{"compound": "monoclinic Sn2SeTe", "space_group": "Cm, #8", "system": "using the Ge2SeTe cell parameters", "method": "r2SCAN meta-GGA", "density of states within about 0.4 eV of the Fermi level [states/eV per atom]": 0.178}
{"compound": "Li7Sn2", "space_group": "Cmmm", "method": "DFT (PBEsol)", "density of states within about 0.4 eV of the Fermi level [states/eV per atom]": 0.170}
{"compound": "trigonal Cu2OSe", "space_group": "P3m1, #156", "method": "DFT (PBE)", "density of states within about 0.4 eV of the Fermi level [states/eV per atom]": 0.519}
{"compound": "trigonal W2Sn2S7Se", "space_group": "P3m1, #156", "method": "r2SCAN meta-GGA", "density of states within about 0.4 eV of the Fermi level [states/eV per atom]": 0.144}
{"compound": "monoclinic WNbO4", "space_group": "P21/c, #14", "system": "applied [010]–[001] shear of +4.5%", "method": "DFT (PBE)", "density of states within about 0.4 eV of the Fermi level [states/eV per atom]": 0.924, "energy relative to the unstrained cell [meV/atom]": 3.247, "shear stress [GPa]": 2.224}
{"compound": "trigonal MoTa5C3N3", "space_group": "P3m1, #156", "system": "-1% strain applied along the [11-20] axis", "method": "DFT (PBEsol)", "density of states within about 0.4 eV of the Fermi level [states/eV per atom]": 0.339, "energy relative to the unstrained cell [meV/atom]": 2.038, "uniaxial stress, positive in tension [GPa]": -5.770}
{"compound": "orthorhombic Sn3In5Au3Sb", "space_group": "Amm2, #38", "system": "biaxial ε_∥ = -1.5%, (001) plane", "method": "DFT (PBE)", "density of states within about 0.4 eV of the Fermi level [states/eV per atom]": 0.415}
{"compound": "orthorhombic Si3C2Ge", "space_group": "Cmc21, #36", "system": "at 8 GPa", "method": "DFT (PBEsol)", "remark": "doubtful", "density of states within about 0.4 eV of the Fermi level [states/eV per atom]": 0.213}